Computed values

| compound | space group | method | remark | energy of mixing from InGa2PSb2 and AlGa2PSb2 in the P3m1 structure [meV/atom] |
|---|---|---|---|---|
| Ga4InAlP2Sb4 | Cm | optB88-vdW | doubtful: it includes the strain energy of another functional's geometry | 1.216 |